1. the gas-phase dissociative ionization e⁻ + GaCl3(NH3) → GaCl2(NH3) + Cl⁺ + 2 e⁻: B2GP-PLYP-D3(BJ)//ωB97X-D3(BJ) (remark: not checked against measurements) thermochemical threshold at 0 K 17.38 eV
2. gas-phase dissociative ionization e⁻ + Si(CH2SiMe3)Cl3 → Si(CH2SiMe3)Cl2 + Cl⁺ + 2 e⁻: r2SCAN-D4//ωB97X-D3(BJ) (remark: not checked against measurements) thermochemical threshold at 0 K 17.67 eV
3. the gas-phase dissociative ionization e⁻ + ZrCl3(NCO) → ZrCl2(NCO) + Cl⁺ + 2 e⁻: ωB97M-V//ωB97X-D3(BJ) (remark: not checked against measurements) thermochemical threshold at 0 K 17.90 eV
4. gas-phase dissociative electron attachment e⁻ + Pt(MeCp)Me3 → PtMe3⁻ + MeCp: B2GP-PLYP-D3(BJ)//ωB97X-D3(BJ) (remark: not checked against measurements) thermochemical threshold at 0 K 1.54 eV
5. O⁻ production by DEA to gas-phase OsO2F2 with OsOF2 as the neutral fragment: B2GP-PLYP-D3(BJ)//ωB97X-D3(BJ) (remark: not checked against measurements) thermochemical threshold at 0 K 3.51 eV
6. the gas-phase ion-pair formation e⁻ + FeCp(SiH3)(CO)2 → FeCp(SiH3)(CO)⁻ + CO⁺ + e⁻: r2SCAN-D4//ωB97X-D3(BJ) (remark: not checked against measurements; the double hybrid and the other functionals disagree) thermochemical threshold at 0 K 14.38 eV
7. the gas-phase dissociative ionization e⁻ + SnH2(NH2)2 → SnH(NH2)2 + H⁺ + 2 e⁻: B2GP-PLYP-D3(BJ)//ωB97X-D3(BJ) (remark: not checked against measurements) thermochemical threshold at 0 K 16.53 eV
8. dissociative ionization of gas-phase GaCl3(NH3) by electron impact to give GaCl2(NH3)⁺ + Cl + 2e⁻: ωB97M-V//ωB97X-D3(BJ) (remark: not checked against measurements) thermochemical threshold at 0 K 11.13 eV